{"formula": "intermetallic TiVTc4", "sg": "P4/mmm", "xc": "PBEsol", "incompressibility [GPa]": 273}
{"formula": "intermetallic K2GaAlSn4", "sg": "P2_1", "xc": "r2SCAN", "incompressibility [GPa]": 38}
{"formula": "AgCuSiSrTe4", "sg": "P3_1", "xc": "r2SCAN", "incompressibility [GPa]": 36}
{"formula": "copper iridium oxide CuIrO2", "sg": "R-3m", "xc": "r2SCAN+U", "incompressibility [GPa]": 193}